crystal  symmetry  method  result
Ti2V3B6  Cmmm  r²SCAN  intraband plasma frequency 3.10 eV; r.m.s. Fermi speed 3.73 ×10⁵ m/s; bulk resistivity × electron mean free path 20.1 ×10⁻¹⁶ Ω m²; lowest Drude plasma frequency 2.30 eV; plasma frequency along the direction where it is highest 3.54 eV; ρλ product along the best axis 16.0 ×10⁻¹⁶ Ω m²
ZrNb₄Mn₅  P4/mmm, tetragonal  r²SCAN  intraband plasma frequency 3.90 eV; r.m.s. Fermi speed 4.20 ×10⁵ m/s; bulk resistivity × electron mean free path 14.6 ×10⁻¹⁶ Ω m²; lowest Drude plasma frequency 1.88 eV; plasma frequency along the direction where it is highest 4.59 eV; ρλ product along the best axis 10.7 ×10⁻¹⁶ Ω m²
V₂CrRu₃  Cmmm, orthorhombic  r²SCAN  intraband plasma frequency 4.51 eV; r.m.s. Fermi speed 3.55 ×10⁵ m/s; bulk resistivity × electron mean free path 9.97 ×10⁻¹⁶ Ω m²; lowest Drude plasma frequency 3.94 eV; plasma frequency along the direction where it is highest 4.93 eV; ρλ product along the best axis 7.93 ×10⁻¹⁶ Ω m²
Ba3Pd7Cu2  R-3m  r²SCAN  intraband plasma frequency 1.77 eV; r.m.s. Fermi speed 3.66 ×10⁵ m/s; bulk resistivity × electron mean free path 62.0 ×10⁻¹⁶ Ω m²; lowest Drude plasma frequency 1.53 eV; plasma frequency along the direction where it is highest 1.88 eV; ρλ product along the best axis 57.8 ×10⁻¹⁶ Ω m²
Y₂MgIr₄Ga₃  P-4m2, tetragonal  r²SCAN  intraband plasma frequency 3.86 eV; r.m.s. Fermi speed 4.83 ×10⁵ m/s; bulk resistivity × electron mean free path 16.7 ×10⁻¹⁶ Ω m²; lowest Drude plasma frequency 3.44 eV; plasma frequency along the direction where it is highest 4.06 eV; ρλ product along the best axis 15.1 ×10⁻¹⁶ Ω m²
Sc5S7  C2/m  r²SCAN  intraband plasma frequency 2.05 eV; r.m.s. Fermi speed 4.46 ×10⁵ m/s; bulk resistivity × electron mean free path 55.7 ×10⁻¹⁶ Ω m²; lowest Drude plasma frequency 0.87 eV; plasma frequency along the direction where it is highest 3.15 eV; ρλ product along the best axis 24.3 ×10⁻¹⁶ Ω m²
La2Mg3Sn4  Cmce  r²SCAN  intraband plasma frequency 3.40 eV; r.m.s. Fermi speed 5.14 ×10⁵ m/s; bulk resistivity × electron mean free path 24.4 ×10⁻¹⁶ Ω m²; lowest Drude plasma frequency 2.25 eV; plasma frequency along the direction where it is highest 4.52 eV; ρλ product along the best axis 15.1 ×10⁻¹⁶ Ω m²
Sr₂Mg₆RhIr  Fm-3m, cubic  r²SCAN  intraband plasma frequency 4.55 eV; r.m.s. Fermi speed 6.48 ×10⁵ m/s; bulk resistivity × electron mean free path 16.9 ×10⁻¹⁶ Ω m²
Sc₂PdCu  Fm-3m, cubic  r²SCAN  intraband plasma frequency 5.90 eV; r.m.s. Fermi speed 5.89 ×10⁵ m/s; bulk resistivity × electron mean free path 8.51 ×10⁻¹⁶ Ω m²
CaRhAl₄Si₂  P4/mmm, tetragonal  r²SCAN  intraband plasma frequency 3.54 eV; r.m.s. Fermi speed 7.22 ×10⁵ m/s; bulk resistivity × electron mean free path 30.4 ×10⁻¹⁶ Ω m²; lowest Drude plasma frequency 2.59 eV; plasma frequency along the direction where it is highest 3.93 eV; ρλ product along the best axis 25.1 ×10⁻¹⁶ Ω m²
Ti3Ni4Zn2  P-3m1  r²SCAN  intraband plasma frequency 2.54 eV; r.m.s. Fermi speed 2.17 ×10⁵ m/s; bulk resistivity × electron mean free path 18.0 ×10⁻¹⁶ Ω m²; lowest Drude plasma frequency 2.35 eV; plasma frequency along the direction where it is highest 2.89 eV; ρλ product along the best axis 14.8 ×10⁻¹⁶ Ω m²
MgRh₆SiAs₃  P-6m2, hexagonal  r²SCAN  intraband plasma frequency 3.15 eV; r.m.s. Fermi speed 3.70 ×10⁵ m/s; bulk resistivity × electron mean free path 19.6 ×10⁻¹⁶ Ω m²; lowest Drude plasma frequency 3.11 eV; plasma frequency along the direction where it is highest 3.17 eV; ρλ product along the best axis 19.3 ×10⁻¹⁶ Ω m²
BaCo₂Al₃  Cmcm, orthorhombic  r²SCAN  intraband plasma frequency 1.88 eV; r.m.s. Fermi speed 2.12 ×10⁵ m/s; bulk resistivity × electron mean free path 31.1 ×10⁻¹⁶ Ω m²; lowest Drude plasma frequency 1.72 eV; plasma frequency along the direction where it is highest 2.02 eV; ρλ product along the best axis 27.6 ×10⁻¹⁶ Ω m²
Sr₂GaN  Pnma, orthorhombic  r2SCAN+rVV10  intraband plasma frequency 1.54 eV; r.m.s. Fermi speed 2.48 ×10⁵ m/s; bulk resistivity × electron mean free path 55.4 ×10⁻¹⁶ Ω m²; lowest Drude plasma frequency 1.38 eV; plasma frequency along the direction where it is highest 1.69 eV; ρλ product along the best axis 52.0 ×10⁻¹⁶ Ω m²
Ca₈Al₂Si  Immm, orthorhombic  r²SCAN  intraband plasma frequency 1.70 eV; r.m.s. Fermi speed 3.19 ×10⁵ m/s; bulk resistivity × electron mean free path 57.3 ×10⁻¹⁶ Ω m²; lowest Drude plasma frequency 1.39 eV; plasma frequency along the direction where it is highest 1.90 eV; ρλ product along the best axis 45.8 ×10⁻¹⁶ Ω m²
Cu₃GeO₄  Pmn2₁, orthorhombic  r2SCAN+U  intraband plasma frequency 0.37 eV; r.m.s. Fermi speed 1.01 ×10⁵ m/s; bulk resistivity × electron mean free path 401 ×10⁻¹⁶ Ω m²; lowest Drude plasma frequency 0.23 eV; plasma frequency along the direction where it is highest 0.51 eV; ρλ product along the best axis 230 ×10⁻¹⁶ Ω m²
BaPdSn4  Cmcm  r²SCAN  intraband plasma frequency 4.54 eV; r.m.s. Fermi speed 6.53 ×10⁵ m/s; bulk resistivity × electron mean free path 16.8 ×10⁻¹⁶ Ω m²; lowest Drude plasma frequency 4.31 eV; plasma frequency along the direction where it is highest 4.66 eV; ρλ product along the best axis 15.9 ×10⁻¹⁶ Ω m²
Y3Cu2Ga3  Cmcm  r²SCAN  intraband plasma frequency 3.14 eV; r.m.s. Fermi speed 3.83 ×10⁵ m/s; bulk resistivity × electron mean free path 20.6 ×10⁻¹⁶ Ω m²; lowest Drude plasma frequency 2.40 eV; plasma frequency along the direction where it is highest 4.11 eV; ρλ product along the best axis 12.4 ×10⁻¹⁶ Ω m²
TiPd₆Cu₂  C2/m, monoclinic  r²SCAN  intraband plasma frequency 3.51 eV; r.m.s. Fermi speed 4.28 ×10⁵ m/s; bulk resistivity × electron mean free path 18.4 ×10⁻¹⁶ Ω m²; lowest Drude plasma frequency 3.07 eV; plasma frequency along the direction where it is highest 4.21 eV; ρλ product along the best axis 14.0 ×10⁻¹⁶ Ω m²
HoCr₄Al₈  I4/mmm, tetragonal  r²SCAN  intraband plasma frequency 2.14 eV; r.m.s. Fermi speed 3.23 ×10⁵ m/s; bulk resistivity × electron mean free path 36.6 ×10⁻¹⁶ Ω m²; lowest Drude plasma frequency 1.56 eV; plasma frequency along the direction where it is highest 2.38 eV; ρλ product along the best axis 30.3 ×10⁻¹⁶ Ω m²
LiPd6Bi  P4/mmm  r²SCAN  intraband plasma frequency 3.76 eV; r.m.s. Fermi speed 3.73 ×10⁵ m/s; bulk resistivity × electron mean free path 16.1 ×10⁻¹⁶ Ω m²; lowest Drude plasma frequency 3.66 eV; plasma frequency along the direction where it is highest 3.95 eV; ρλ product along the best axis 16.0 ×10⁻¹⁶ Ω m²
Ti₂Ni₂Cu₂GaAl  P-4m2, tetragonal  r²SCAN  intraband plasma frequency 3.19 eV; r.m.s. Fermi speed 3.43 ×10⁵ m/s; bulk resistivity × electron mean free path 17.0 ×10⁻¹⁶ Ω m²; lowest Drude plasma frequency 3.19 eV; plasma frequency along the direction where it is highest 3.20 eV; ρλ product along the best axis 16.9 ×10⁻¹⁶ Ω m²
YbZn₂P₂  P-3m1, trigonal  r²SCAN  intraband plasma frequency 1.10 eV; r.m.s. Fermi speed 2.51 ×10⁵ m/s; bulk resistivity × electron mean free path 128 ×10⁻¹⁶ Ω m²; lowest Drude plasma frequency 0.59 eV; plasma frequency along the direction where it is highest 1.28 eV; ρλ product along the best axis 101 ×10⁻¹⁶ Ω m²
La₂PtCuGe₄  Amm2, orthorhombic  r²SCAN  intraband plasma frequency 3.25 eV; r.m.s. Fermi speed 5.24 ×10⁵ m/s; bulk resistivity × electron mean free path 26.2 ×10⁻¹⁶ Ω m²; lowest Drude plasma frequency 2.59 eV; plasma frequency along the direction where it is highest 3.74 eV; ρλ product along the best axis 20.6 ×10⁻¹⁶ Ω m²